First-principles data

When Sr2Zn4Ga (P21/m) is calculated with r²SCAN, the product of resistivity and electron mean free path along the least favourable axis is 23.9 ×10⁻¹⁶ Ω m².
When Y7PtS5 (Cmcm) is calculated with r²SCAN, the product of resistivity and electron mean free path along the least favourable axis is 45.0 ×10⁻¹⁶ Ω m².
When CaMg₃Au₄ (P4/mmm, #123) is calculated with r²SCAN, the product of resistivity and electron mean free path along the least favourable axis is 11.4 ×10⁻¹⁶ Ω m².
When YZrIr₂Ga₄ (Amm2, #38) is calculated with r²SCAN, the product of resistivity and electron mean free path along the least favourable axis is 23.2 ×10⁻¹⁶ Ω m².
We ran r²SCAN+U on NiCr₁₅O₂₄ (R3, #146) and found that its product of resistivity and electron mean free path along the least favourable axis is 268 ×10⁻¹⁶ Ω m² and its charge-current spin polarization Pj is 100 %.
When Ba₂Y₃S₆ (C2/m, #12) is calculated with r²SCAN+rVV10, the product of resistivity and electron mean free path along the least favourable axis is 46.2 ×10⁻¹⁶ Ω m².
When MnAmOTe₂ (C2/m, #12) is calculated with r²SCAN, the product of resistivity and electron mean free path along the least favourable axis is 42.7 ×10⁻¹⁶ Ω m² and the charge-current spin polarization Pj is 48 %.
We ran r²SCAN on LaCoNb2N4 (Cmcm) and found that its product of resistivity and electron mean free path along the least favourable axis is 446 ×10⁻¹⁶ Ω m².
When RhPd₂PtGe₂ (Pmc2₁, #26) is calculated with r²SCAN, the product of resistivity and electron mean free path along the least favourable axis is 49.0 ×10⁻¹⁶ Ω m².
We ran r²SCAN on BaRh2Sn2 (Fddd) and found that its product of resistivity and electron mean free path along the least favourable axis is 29.2 ×10⁻¹⁶ Ω m².
When La₄AsN₂ (Cmcm, #63) is calculated with r²SCAN, the product of resistivity and electron mean free path along the least favourable axis is 56.4 ×10⁻¹⁶ Ω m² and the charge-current spin polarization Pj is -30 %.
When MgTi₂Pt₃ (Cmmm, #65) is calculated with r²SCAN, the product of resistivity and electron mean free path along the least favourable axis is 29.4 ×10⁻¹⁶ Ω m².